Calculated properties

Formula  Symmetry  Case  Method  Result
rhombohedral perovskite LaCuO$_3$  -  +2.4% [0001] uniaxial strain, lateral dimensions fixed  DFT (PBEsol)  density of states within about 0.2 eV of the Fermi energy 0.282 states/eV per atom; strain energy 5.559 meV atom⁻¹; uniaxial stress (+ tensile, − compressive) 6.340 GPa
cubic Ag1 Mg2 Y1  F-43m, no. 216  -  rev-vdW-DF2  density of states within about 0.2 eV of the Fermi energy 0.601 states/eV per atom; mean Fermi velocity ⟨v$_F$⟩ 4.652 10⁵ m/s
orthorhombic Ru1 Ta5  Cmmm, no. 65  uniaxial strain ∥ [100]: +3%  optB88-vdW  density of states within about 0.2 eV of the Fermi energy 0.770 states/eV per atom
orthorhombic Rh3 Ru1  Pmmm, no. 47  -  DFT (r2SCAN)  density of states within about 0.2 eV of the Fermi energy 1.143 states/eV per atom; shear modulus (VRH average) 181.3 GPa; Young's modulus (Voigt–Reuss–Hill average) 451.9 GPa; polycrystalline Poisson's ratio ν (Hill average) 0.246; polycrystalline longitudinal elastic wave velocity v$_l$ 6.588 km/s; transverse wave speed c$_T$ in a polycrystalline solid 3.822 km/s
Heusler ZrRu$_2$Sn  -  +1% biaxial strain in (001), no Poisson relaxation  DFT (PBEsol)  density of states within about 0.2 eV of the Fermi energy 0.113 states/eV per atom; strain energy 4.949 meV atom⁻¹; ⟨σ$_∥$⟩ (tension positive) 4.733 GPa
tetragonal Ge2 Mg1 Pd1 Sr1  I-4m2, no. 119  -  WC  density of states within about 0.2 eV of the Fermi energy 0.343 states/eV per atom
TaRh4Al5  P4/mmm  -  hybrid DFT (HSE06)  density of states within about 0.2 eV of the Fermi energy 0.222 states/eV per atom
tetragonal ordered BaAl$_2$Si$_{1.5}$Sn$_{0.5}$  P-4m2, no. 115  -  DFT (PBEsol)  density of states within about 0.2 eV of the Fermi energy 0.371 states/eV per atom; shear modulus (VRH average) 21.36 GPa; Young's modulus (Voigt–Reuss–Hill average) 57.30 GPa; elastic constant C$_{11}$ 73.83 GPa; elastic constant C$_{12}$ 61.83 GPa; elastic constant C$_{13}$ 40.36 GPa
TaTiSi2  Pmn21  on the lattice of ZrTiSi2  LAK  density of states within about 0.2 eV of the Fermi energy 0.519 states/eV per atom
tetragonal Co3 Ir1 Nb4  I4/mmm, no. 139  uniaxial strain ∥ [110]: -4.5%  DFT-LDA  density of states within about 0.2 eV of the Fermi energy 0.917 states/eV per atom; strain energy 7.805 meV atom⁻¹; uniaxial stress (+ tensile, − compressive) -3.652 GPa
tetragonal Au2 In3 Ir1  P4/mmm, no. 123  -  DFT (PBEsol)  density of states within about 0.2 eV of the Fermi energy 0.362 states/eV per atom; elastic constant C$_{11}$ 147.1 GPa; elastic constant C$_{12}$ 104.3 GPa; elastic constant C$_{13}$ 113.5 GPa; elastic constant C$_{33}$ 134.7 GPa; elastic constant C$_{44}$ -13.96 GPa
orthorhombic Ni2 Sn1 Zr2  Cmmm, no. 65  +1.5% (010) biaxial strain  DFT (r2SCAN)  density of states within about 0.2 eV of the Fermi energy 0.614 states/eV per atom; strain energy 5.582 meV atom⁻¹; ⟨σ$_∥$⟩ (tension positive) 3.302 GPa
rhombohedral Ge1 Sc2 Se1  R-3m, no. 166  -  vdW-DF3-opt1  density of states within about 0.2 eV of the Fermi energy 0.223 states/eV per atom; mean Fermi velocity ⟨v$_F$⟩ 5.241 10⁵ m/s
tetragonal Al4 Fe5 Si1  P4/mmm, no. 123  -1.5% (110) biaxial strain  optB86b-vdW  density of states within about 0.2 eV of the Fermi energy 1.014 states/eV per atom; spin polarisation of the electronic states near the Fermi level -47.85 %; largest single-site spin moment (m$_{max}$) 0.706 μ_B
tetragonal Fe1 Ir2 Mo1  I-4m2, no. 119  -  DFT (r2SCAN)  density of states within about 0.2 eV of the Fermi energy 0.837 states/eV per atom; mean Fermi velocity ⟨v$_F$⟩ 3.953 10⁵ m/s
rhombohedral Al4 Ir2 Rh1  R-3m, no. 166  cell parameters taken from RhCo$_2$Al$_4$  r2SCAN+SOC  density of states within about 0.2 eV of the Fermi energy 0.358 states/eV per atom